Computed values

| compound | system | theory | remark | result |
|---|---|---|---|---|
| α-cristobalite SiO2(101) with 4.9 single silanols per nm² | band of the bend of OH bonded to Si (the lower in wavenumber of 2 such; one mode per cell) at the reacting site before the step O-Hf(C5H5)(NMe2)2* → O-HfH(C5H5)(NMe2)* + MeN=CH2 (earlier: HfCp(NMe2)3 binds at O-H and loses NMe2 as HNMe2), 1.6 nm² cell | GGA-PBEsol | not checked against measurements; rough, from few k-points | in-plane infrared intensity I$_x$ + I$_y$ per cell 3.7 km/mol |
| β-Si3N4(0001) with 6.0 NH2 and 6.0 NH per nm² | band of the antisymmetric N-H stretch of weakly hydrogen-bonded NH2 bonded to Si (one mode per cell) at the reacting site after the step N-H* + SiH3(NiPr2) → N-SiH3* + HNiPr2, 1.5 nm² cell | GGA-PBEsol | not checked against measurements; the product may have lower forms; rough, from few k-points | in-plane infrared intensity I$_x$ + I$_y$ per cell 39 km/mol |
| H-covered Si(001)-2×1 | band of the bend of SiH bonded to Ge and two Si (2 modes per cell) at the reacting site after the step H* + H* → H2(g) (with one atom from each of two neighbouring top atoms that aren't dimerised (SiH-H and GeH-H); each site atom also has an outer H), 2.4 nm² cell | rev-vdW-DF2 | not checked against measurements; the product may have lower forms | IR intensity per cell with the field normal to the surface 0.1 km/mol |